First-principles data

According to r²SCAN+rVV10, Cl2 adsorbed on hydroxylated monoclinic HfO2(-111), with 2.3 terminal OH, 2.3 bridging OH and 2.3 H2O per nm² (molecular adsorption, coverage 0.76 nm⁻²) has a net QTAIM charge of the adsorbate of -0.17 e and an adsorption-induced vacuum level shift of 0.17 eV.
According to TASK, substitutional C on an O site near the amorphous Al2O3/amorphous InGa3Zn2O8 interface (z = 1.0 Å into amorphous InGa3Zn2O8, with z = 0 at interface 1) (remark: one site in one model; a metastable level in HSE06; the glass itself may hold the carrier; a nearby site is lower; a lower state of another sort isn't counted; includes a wider rearrangement of the stack; an unsure charge correction; the same calculation in HSE06 missed its lab check) has a thermodynamic charge-state transition energy (+6/+4) measured from the valence band top of amorphous InGa3Zn2O8 of 2.45 eV.